Simulation summary

rev-vdW-DF2 run on hydroxylated α-cristobalite SiO₂(101) (single silanols, 4.9 OH/nm²), band of the antisymmetric C-H stretch of CH3 bonded to C (the lower in wavenumber of 2 such; one mode per cell) at the reacting site after the step O-MoCl4* + BEt3 → O-MoEtCl3* + BEt2Cl (earlier: MoCl5 binds at O-H and loses Cl as HCl), 1.6 nm² cell (remark: the product may have lower forms) finished: average interatomic distance in the bonds that stretch = 1.105 Å